First-principles data

Calculations on tetragonal GdFe₂GeP in I4mm with r2SCAN yield a PDOS(EF) of gadolinium 5d orbitals per eV per atom of Gd of 0.27, a PDOS(EF) of gadolinium 4f orbitals per eV per atom of Gd of 0.033, a PDOS(EF) of iron 3d orbitals per eV per atom of Fe of 0.59, a PDOS(EF) of germanium 4s orbitals per eV per atom of Ge of 0.012, a PDOS(EF) of germanium 4p orbitals per eV per atom of Ge of 0.093 and a PDOS(EF) of phosphorus 3p orbitals per eV per atom of P of 0.070. Calculations on cubic Sr₃Pd₂₀Ge₆ in Fm3̄m with r2SCAN yield a PDOS(EF) of strontium 4d orbitals per eV per atom of Sr of 0.26, a PDOS(EF) of palladium 4d orbitals per eV per atom of Pd of 0.23, a PDOS(EF) of germanium 4s orbitals per eV per atom of Ge of 0.028 and a PDOS(EF) of germanium 4p orbitals per eV per atom of Ge of 0.45. Calculations on monoclinic Sr₂ZnIn₃ in Cm with r2SCAN yield a PDOS(EF) of strontium 4d orbitals per eV per atom of Sr of 0.33, a PDOS(EF) of zinc 3d orbitals per eV per atom of Zn of 0.007, a PDOS(EF) of indium 5s orbitals per eV per atom of In of 0.028 and a PDOS(EF) of indium 5p orbitals per eV per atom of In of 0.33. With r2SCAN, we obtain for W5Mo4 in C2/m a PDOS(EF) of tungsten 5d orbitals per eV per atom of W of 0.36 and a PDOS(EF) of molybdenum 4d orbitals per eV per atom of Mo of 0.43. With r2SCAN, we obtain for TiWP2 in P-3m1 a PDOS(EF) of titanium 3d orbitals per eV per atom of Ti of 0.83, a PDOS(EF) of tungsten 5d orbitals per eV per atom of W of 0.54 and a PDOS(EF) of phosphorus 3p orbitals per eV per atom of P of 0.095. With r2SCAN, we obtain for Ag6Au5Sb in Immm a PDOS(EF) of silver 4d orbitals per eV per atom of Ag of 0.043, a PDOS(EF) of gold 5d orbitals per eV per atom of Au of 0.076, a PDOS(EF) of antimony 5s orbitals per eV per atom of Sb of 0.055 and a PDOS(EF) of antimony 5p orbitals per eV per atom of Sb of 0.55. Calculations on In in R-3m with r2SCAN yield a PDOS(EF) of indium 5s orbitals per eV per atom of In of 0.090 and a PDOS(EF) of indium 5p orbitals per eV per atom of In of 0.30. Calculations on orthorhombic Ni₃Cu in Pmmn with r2SCAN yield a PDOS(EF) of nickel 3d orbitals per eV per atom of Ni of 0.96 and a PDOS(EF) of copper 3d orbitals per eV per atom of Cu of 0.22. With r2SCAN, we obtain for Ti4BTe2 in I4/m a PDOS(EF) of titanium 3d orbitals per eV per atom of Ti of 0.46, a PDOS(EF) of boron 2p orbitals per eV per atom of B of 0.041, a PDOS(EF) of tellurium 5s orbitals per eV per atom of Te of 0.004 and a PDOS(EF) of tellurium 5p orbitals per eV per atom of Te of 0.039. Calculations on Pd9Sb2Te in P4/mmm with r2SCAN yield a PDOS(EF) of palladium 4d orbitals per eV per atom of Pd of 0.55, a PDOS(EF) of antimony 5s orbitals per eV per atom of Sb of 0.064, a PDOS(EF) of antimony 5p orbitals per eV per atom of Sb of 0.60, a PDOS(EF) of tellurium 5s orbitals per eV per atom of Te of 0.049 and a PDOS(EF) of tellurium 5p orbitals per eV per atom of Te of 1.28. Calculations on orthorhombic La₁₂MgNi₅ in Immm with r2SCAN yield a PDOS(EF) of lanthanum 5d orbitals per eV per atom of La of 0.94, a PDOS(EF) of lanthanum 4f orbitals per eV per atom of La of 0.094 and a PDOS(EF) of nickel 3d orbitals per eV per atom of Ni of 0.23. With r2SCAN+U, we obtain for rhombohedral CuMn₃Fe₈O₁₆ in R3m a PDOS(EF) of copper 3d orbitals per eV per atom of Cu of 2.12, a PDOS(EF) of manganese 3d orbitals per eV per atom of Mn of 0.010, a PDOS(EF) of iron 3d orbitals per eV per atom of Fe of 0.016 and a PDOS(EF) of oxygen 2p orbitals per eV per atom of O of 0.087. Calculations on tetragonal TiNbFe₂ in P4/mmm with r2SCAN yield a PDOS(EF) of titanium 3d orbitals per eV per atom of Ti of 0.43, a PDOS(EF) of niobium 4d orbitals per eV per atom of Nb of 0.70 and a PDOS(EF) of iron 3d orbitals per eV per atom of Fe of 0.90. Calculations on orthorhombic V₁₂Ga₃Sb in Pmmm with r2SCAN yield a PDOS(EF) of vanadium 3d orbitals per eV per atom of V of 1.13, a PDOS(EF) of gallium 4s orbitals per eV per atom of Ga of 0.019, a PDOS(EF) of gallium 4p orbitals per eV per atom of Ga of 0.21, a PDOS(EF) of antimony 5s orbitals per eV per atom of Sb of 0.012 and a PDOS(EF) of antimony 5p orbitals per eV per atom of Sb of 0.11. Calculations on Cu3MnS4 in Pmn21 with r2SCAN yield a PDOS(EF) of copper 3d orbitals per eV per atom of Cu of 0.34, a PDOS(EF) of manganese 3d orbitals per eV per atom of Mn of 0.48 and a PDOS(EF) of sulfur 3p orbitals per eV per atom of S of 0.43. Calculations on rhombohedral Ba₃Au₂Al₇ in R3̄m with r2SCAN yield a PDOS(EF) of barium 5d orbitals per eV per atom of Ba of 0.52, a PDOS(EF) of gold 5d orbitals per eV per atom of Au of 0.094 and a PDOS(EF) of aluminum 3p orbitals per eV per atom of Al of 0.42.